Compound; Space group; Method; Lowest optical phonon frequency at Γ (imaginary shown as negative) [cm-1]
LaRu2GeSi; I4mm, no. 107; PET-MAD-S 1.6 (machine-learned potential); 91.59
CuIn5; I4/mcm, no. 140; PET-OMat-S (machine-learned potential); 35.21
ordered Cd0.25Zn0.75S0.5Se0.5; Cm, no. 8; PBEsol; 50.87
AgCuSn; F-43m, no. 216; PET-MAD-S 1.6 (machine-learned potential); 114.1
Ba2GeBi2; C2/m, no. 12; PBEsol; 31.76
Ba2Y2Ge2O; I4/mmm, no. 139; PBEsol; 69.23
BaRh2In; P63/mmc; PET-OMat-S (machine-learned potential); 22.62
CuIn2PSe2; I-4m2, no. 119; SevenNet-0 (machine-learned potential); 48.63
WCo2Pt; I-4m2, no. 119; PBEsol; 148.5
Ba2Bi2S5; C2/m, no. 12; PBEsol; 58.29
LiCaGaF6; P312; PET-MAD-S 1.6+D3(BJ) (machine-learned potential); 137.0
RhPoBr; C2/m, no. 12; optB88-vdW; 62.94